First-principles data

Formula; Symmetry; Case; Theory; Remark; Substitution energy [eV]
CaB12Sn; Fm-3m; substitutional N on the B site, substituted fraction x = 1/48; r²SCAN+rVV10; -; 1.74
LaAuGa2; R-3m; Si substituting for Ga, 1 in 16; r²SCAN; -; 0.11
ordered Cd0.5Zn0.5O; P-4m2; substitutional Hg on the Zn site, substituted fraction x = 1/8; PBEsol+D3(BJ); doubtful: it includes the strain energy of another functional's geometry; 2.49
InGa6As7; Imm2; substitutional Sn on the As site (site 4 of 4), substituted fraction x = 1/14; r²SCAN; -; 1.75
Ca2MgAl3; R-3m; substitutional In on the Al site, substituted fraction x = 1/24; r²SCAN; -; -0.29
FeSi-type RuGe; -; substitutional In on the Ru site, substituted fraction x = 1/16; r²SCAN; -; 1.96
Hf2ZrTiO8; P-42m; substitutional Nb on the Ti site, substituted fraction x = 1/4; HSE; -; 2.14
chalcopyrite CdGeAs2; I-42d; Sn substituting for Cd, 1 in 8; GGA-PBEsol; doubtful; 0.96
1T-PtSe2; P-3m1; substitutional Pb on the Pt site, substituted fraction x = 1/9; DFT-LDA; doubtful: it includes the strain energy of another functional's geometry; 1.57
WSTe; P1; substitutional Sb on the Te site (site 1 of 4), substituted fraction x = 1/8; DFT-LDA; doubtful: it includes the strain energy of another functional's geometry; 0.93
ordered Mg0.5Hg0.5Se; Pmn2_1; substitutional I on the Se site (next to 1 Hg and 3 Mg), substituted fraction x = 1/16; r²SCAN; -; 0.87
B19 TiPd; Pmma; substitutional Nb on the Ti site, substituted fraction x = 1/16; GGA-PBEsol; -; 0.60